| Crystal | Theory | Result |
|---|---|---|
| AlCpCl adsorbed on Al/Cu-terminated θ-CuAl2(101) | rev-vdW-DF2 | minimum adsorbate–surface Al–Cu distance 2.42 Å; nearest-neighbour distance from adsorbate Al to surface Al 2.71 Å; minimum adsorbate–surface Cl–Al distance 2.62 Å; longest Al-C bond length in the adsorbate 2.19 Å; longest C–C bond in the adsorbed species 1.45 Å; intra-adsorbate Al–Cl bond length 2.28 Å |
| Al(CH3)I2 adsorbed on Al/Cu-terminated η2-CuAl(001) (axes b < c < a) | rev-vdW-DF2 | minimum adsorbate–surface Al–Cu distance 2.38 Å; minimum adsorbate–surface I–Al distance 2.75 Å; intra-adsorbate Al–C bond length 1.96 Å; intra-adsorbate C–H bond length 1.10 Å; intra-adsorbate Al–I bond length 2.77 Å |